Calculations on a surface Zn atom (bonded to 3 O, and to N of the adsorbate; 1.3 Å below the adsorbate-free surface's top heavy atom) beside reacted trisilylamine (split into H8NSi3 (on O and Zn) and H (on Zn)) on hydroxylated wurtzite ZnO(0001), with 5.6 bridging OH per nm² (coverage 0.92 per nm²) with r2SCAN ΔSCF on r2SCAN+rVV10 geometries (remark: its lab check passed, but had no case like this; the slab has an unscreened polarization field; the slab's own field lowers the top's lines by roughly 0.2 eV against the substrate's; its calibration, in a metal, may not carry over; other products may be lower) yield a Zn 2p3/2 BE (vs. E_vac of the adsorbate-free surface, one-point calibration to experiment) of 1024.49 eV.